DFT results

Formula; System; Theory; Remark; ¹⁷O quadrupolar coupling constant C_Q [MHz]
amorphous InGaZnO4 quenched at 3 K/ps; "O atom (bonded to 2 Ga and 1 Zn; 3.40 Å from the defect) at interstitial H (charge +1; as a hydroxyl; nearest metals Zn at 2.6 Å, Ga at 2.6 Å, Zn at 2.7 Å, In at 2.8 Å and In at 3.2 Å)"; HSE06 on r²SCAN geometries; "such values missed their lab check; a learned potential made the glass; includes a lasting rearrangement of the glass"; 5.26